SrF2 (space group Fm-3m), fluorite-type structure, in tension along [111], other stresses relaxed by r2SCAN -> small-strain Young's modulus 86 GPa
tetragonal titanium trialuminide (space group No. 139), D0₂₂, uniaxial tension along [100], other stresses relaxed by r2SCAN -> small-strain Young's modulus 167 GPa
cubic aluminium nitride (space group No. 216), stretched along [111], otherwise unconstrained by r2SCAN -> small-strain Young's modulus 454 GPa